Calculated properties

GGA-PBEsol run on Cs₂V₂I₃Br₃ (space group P-6m2), superlattice with 1/1 periodicity finished: magnetic moment = 0.60 μB/atom
PBEsol+D3(BJ) run on CaCl₂ (calcium chloride), two-dimensional (2D) nanosheet, bilayer, parallel stacking, Cl above subsurface Cl finished: calculated direct gap Eg,dir = 5.773 eV
rev-vdW-DF2 run on GaS (gallium(II) sulfide), two-dimensional (2D) nanosheet, two monolayers stacked with a 180° twist, sulfur above gallium finished: bilayer binding energy = 0.254 J/m2
PET-OMat-S (machine-learned potential) run on ordered NbAs₀.₅P₀.₅ (space group Imm2) finished: formation energy per atom = -0.82 eV per atom
GGA-PBEsol run on K₂La₂BiSb (space group Imm2), superlattice with 1/1 periodicity finished: cell volume per atom = 35.5 A^3/atom
AM05 run on Cd2SeTe (space group P-4m2) finished: calculated energy band gap = 0.43 eV
MACE-MPA-0 (machine-learned potential) run on Y2TlInO2Se2 (space group Pmm2), 1 + 1 superlattice finished: formation energy per atom = -1.69 eV per atom
MACE-MPA-0+D3(BJ) (machine-learned potential) run on Cd₂Zn₂Se₂TeS (space group P3m1), superlattice with 1/1 periodicity finished: B0 = 51 GPa